optB88-vdW//rev-vdW-DF2 run on splitting of surface-bound C6H6 into surface-bound cyclo[CCHCHCHCHCH] and one H adatom on the (10-15) face of ruthenium (remark: not checked against measurements) finished: reaction energy (each species adsorbed separately) = -0.13 eV